When a sheet of ordered WS₁.₅Se₀.₅ is calculated with HSEsol (remark: doubtful), the ionization energy is 5.77 eV.
When a sheet of GeSb₂S₂Te₂ (biaxial strain ε∥ = +1.6%) is calculated with rVV10 (remark: doubtful), the ionization energy is 6.40 eV.
When a sheet of Ga₂Te₂ClI (biaxial strain ε∥ = +1.5%) is calculated with PW91 (remark: doubtful), the ionization energy is 5.87 eV.
We ran DFT (r2SCAN) on a sheet of ordered In₀.₅Ga₀.₅S (biaxial strain ε∥ = -1.5%) (remark: doubtful) and found that its ionization energy is 6.91 eV.
We ran DFT (PBEsol) on a sheet of BiNaCl₄ and found that its ionization energy is 7.47 eV.
When a sheet of GaSe (biaxial strain ε∥ = +1.5%) is calculated with vdW-DF2, the ionization energy is 5.94 eV.
We ran PBE0@PBE on a sheet of ordered Sb₂Se₂.₅S₀.₅ (in-plane uniaxial ε = -0.8%, ⊥ shortest lattice translation) and found that its ionization energy is 6.37 eV.
When a sheet of CuCl₂ is calculated with PBEsol+U (remark: doubtful: it relaxed to a cell whose proportions differ from the given one's by over 8%), the ionization energy is 7.03 eV.
We ran rev-vdW-DF2 on a sheet of ordered Sn₀.₅Ge₀.₅Se (remark: doubtful) and found that its ionization energy is 5.11 eV.
We ran RPBE on a sheet of PtSnS₂Se₂ (biaxial strain ε∥ = +2.4%) (remark: doubtful) and found that its ionization energy is 5.99 eV.
When a sheet of InSe is calculated with PBE0@PBE, the ionization energy is 6.76 eV.
We ran DFT (PBEsol) on a sheet of HfS₂ (uniaxially strained by +2% along a shortest lattice vector, transverse dimensions unchanged) and found that its ionization energy is 6.45 eV.